With PBE0-D3(BJ), we obtain for the gas-phase reaction Zr(NMe2)4(NH3) → Zr(NMe2)4 + NH3 (remark: not checked against measurements) a bond dissociation energy at 298 K (as an enthalpy) of 40.6 kJ/mol and a ΔS(298 K, 1 bar) for the reaction of 143 J/(mol K).
With PBEsol + Boltzmann transport with a constant mean free path, we obtain for Hf2Cd in I4/mmm (r2SCAN-relaxed structure) (remark: the same calculation in r2SCAN missed its lab check; a component's sign depends on the scattering that is assumed) a normal Hall coefficient at 295 K (low field along a, negative for n-type conduction) of 8.15 ×10⁻¹⁰ m³/C, a low-field ordinary Hall coefficient R_H at 295 K for B ∥ c of -2.61 ×10⁻¹⁰ m³/C and an ordinary Hall coefficient R_0 in the weak-field limit at 295 K, averaged over directions (negative for electron-like carriers) of 4.56 ×10⁻¹⁰ m³/C.
Calculations on CaAu2Si2 in I4/mmm (r2SCAN structure) with r2SCAN + spin-orbit coupling + Boltzmann transport with a constant mean free path (remark: the same calculation in r2SCAN missed its lab check) yield an apparent Hall density at T = 295 K based on the magnitude of the average R_H of 14.4 ×10²² cm⁻³ and a carrier Hall mobility normalised to a mean free path of 1 nm at 295 K of 0.284 cm2/V·s.
With LDA on r2SCAN+rVV10 geometries, we obtain for a free-standing (110) film of 8 cation layers cut from tetragonal (P42/nmc) HfO2 (indexed on a 3.6 × 3.6 × 5.2 Å cell, with 2 × (O replaced by 2 F) on each face per 26 Å² cell) (remark: not checked against measurements; it may have no barrier to the lower form; only metastable) a surface energy σ (mean of both faces, relative to the crystal and free HF and H2O at 0 K) of -1.5 J/m², an energy with respect to the bulk monoclinic (P21/c) phase and isolated HF and H2O molecules at 0 K of -196.3 meV per cation, an E(products) − E(reactants) per O replaced by 2 F when the clean slab reacts with HF and liberates H2O of -2.986 eV and a vacuum-level difference ΔE_vac between the two sides (absolute value) of 0.03 eV.
Calculations on the reaction N-AlMe(OiPr)* + NH3 → N-Al(NH2)(OiPr)* + CH4 (co-reactant's ligand exchange; following N-H* + AlMe2(OiPr) → N-AlMe(OiPr)* + CH4; the grafted Al is bonded to one N and two NH2 of the surface) on β-Si3N4(0001) bearing 6.0 NH2 groups and 6.0 NH groups per nm² (1.50 nm² simulation cell) with HSE06-D3(BJ)//r2SCAN+rVV10 (remark: not checked against measurements) yield an adsorption energy before reaction (negative if bound) of -0.37 eV, a reaction energy ΔE, separated reactants → separated products of -0.83 eV, an E_rxn with the gaseous product still adsorbed, relative to the separated reactants of -1.00 eV and a desorption energy E_des (gaseous product) of 0.17 eV.
With ωB97M-V//ωB97X-D3(BJ), we obtain for the gas-phase dissociation Mn(CO)2⁻ → Mn(CO)⁻ + CO (remark: not checked against measurements; a ground state's spin is unsure; spin-contaminated) a dissociation energy D_0 of 0.57 eV.
Calculations on an In atom (bonded to 4 O at 2.03 to 2.13 Å) in a-InGaZnO4 (low density, 5.24 g/cc) (quenched sample no. 2, free of defects) with LAK on r2SCAN geometries (remark: such values missed their lab check, which had only other elements; a learned potential made the glass) yield a QCC C_Q for In-115 of 217 MHz.
Calculations on a free-standing 2.96 nm thick (101) film of MoSi2 in I4/mmm (30 atomic layers, both faces Si-terminated and cut 0.99 Å above the next Mo layer, 300 K, current along [1-1-1]) with PBEsol + non-self-consistent spin-orbit coupling on rescaled r2SCAN geometries (remark: not checked against measurements) yield a G_ball/W of 8.71 G₀/nm, a specific ballistic conductance G_b/A of 0.228 ×10¹⁵ S/m², a Sharvin conductance per unit area relative to the bulk value of 1.47 and a ratio of electrical conductivity to that of the bulk for a common constant relaxation time of 0.808.
With r2SCAN+rVV10, we obtain for Gd-doped monoclinic Hf0.5Zr0.5O2 (P21/c) with Gd on 18.8% of cation sites and charge-compensating vacancies on 4.69% of O sites (zero external stress, random alloy modelled by one Hf13Zr13Gd6O61 SQS) (remark: not checked against measurements) a K_VRH of 180 GPa and an arithmetic mean of the Voigt and Reuss shear moduli of 83 GPa.
Calculations on an As dangling bond (backed by two Ga) near the interface of Al2O3 on As-terminated GaAs(001) (0.7 Å into the GaAs from interface 1, the upper As-terminated (001) face of GaAs against Al2O3, total charge 0, reaction: As• + H2 → As-H + H) with RPBE (remark: one path at one site in one model; the released atom ends up bonded, not free; not checked against measurements) yield an initial-state energy relative to the isolated neutral dangling bond and gas-phase H2 of 0.56 eV and a reaction energy ΔE_r with non-interacting reactants and non-interacting products of 1.95 eV.
Calculations on the gas-phase dissociation Rh(CO)(N2) → Rh(N2) + CO with B2GP-PLYP-D3(BJ)//ωB97X-D3(BJ) (remark: not checked against measurements) yield a bond strength (BDE, 0 K) of 2.26 eV.
Calculations on AlH2F* → AlHF* + H* on Mo(110) with harmonic transition-state theory on rev-vdW-DF2 (remark: this method missed its lab check on barriers) yield a log10 of the rate constant of the forward reaction in s⁻¹ at 200 °C of 12.7, a log10 of the rate constant of the forward reaction in s⁻¹ at 300 °C of 12.7, a log10 of the rate constant of the forward reaction in s⁻¹ at 400 °C of 12.7, a log10 of the backward rate constant in site⁻¹ s⁻¹ at 300 °C and unit coverages of 11.3 and a log10 of the fraction of gas-phase collisions with the surface that lead to reaction at 300 °C of 0.0.
Calculations on polar orthorhombic (Pca21) ZrO2 with Al on 12.5% of the cation sites, Ge on 6.25% of the cation sites and compensating vacancies on 3.12% of the O sites (stress-free, one quasi-random Zr26Al4Ge2O62 cell, single domain, axis 1 the long one and 3 along the polarization as counted from fluorite) with DFT-LDA (remark: not checked against measurements; the polar phase is strongly distorted; uncertain, as one strain is very soft) yield a piezoelectric charge coefficient (d33) of -6.5 pm/V, a piezoelectric charge coefficient (d31) of -0.2 pm/V, a piezoelectric charge coefficient (d32) of -3.6 pm/V, a piezoelectric charge coefficient (d15) of 9.4 pm/V and a piezoelectric charge coefficient (d24) of 21.9 pm/V.
Calculations on an O atom (bonded to 2 In and 2 Zn; 2.53 Å from the defect) at interstitial H (charge -1; as a hydroxyl; nearest metals Zn at 2.3 Å, In at 2.6 Å, In at 2.8 Å, Zn at 2.9 Å and In at 2.9 Å) in amorphous oxide with a metal composition of In:Ga:Zn = 5:1:6 with DFT (r2SCAN) (remark: not checked against measurements; a learned potential made the glass; it may ionize in a larger cell; metals trap two of the electrons, and in HSE06 such forms are almost never as stable as charge +1; without the cell's charged background, about 0.2 eV higher per unit of positive charge; with the core hole its sign may differ) yield an O 1s BE shift (initial state only) vs. mean O BE of the defect-free film of 0.05 eV and an initial-state oxygen 1s core-electron binding energy minus that of the same atom without the defect of 0.01 eV.
With r2SCAN+rVV10, we obtain for the reaction HfCp2Me2 → Hf(C5H5)2Me* + Me* (HfCp2Me2 = bis(cyclopentadienyl)dimethylhafnium) on hydroxylated m-ZrO2(-111) with 4.5 bridging OH/nm² (1.33 nm² periodic slab model) a Bader charge of the reacting Zr atom at the transition state of 2.65 e, a Bader charge of the reacting O atom at the transition state of -1.29 e, a Bader charge of the reacting Hf atom at the transition state of 2.22 e and a Bader charge of the reacting C atom at the transition state of -0.56 e.
Calculations on an In atom (neighbours O at 2.12, 2.14, 2.15, 2.19 and 2.21 Å; H at 1.95 Å; nearest metal Ga at 3.09 Å; 1.95 Å from the defect) at an O vacancy holding one H (charge +1; as H on metal; the missing O was bonded to 3 In and 1 Ga; nearest metals In at 2.2 Å, In at 2.3 Å, Zn at 2.8 Å, In at 2.8 Å and Ga at 3.3 Å) in amorphous oxide with a metal composition of In:Ga:Zn = 4:1:1 with LAK ΔSCF on r2SCAN geometries (remark: not checked against measurements; a learned potential made the glass; without the cell's charged background, about 0.2 eV higher per unit of positive charge) yield an E_B(In 3d) − ⟨E_B(In 3d, defect-free film)⟩ of -0.09 eV.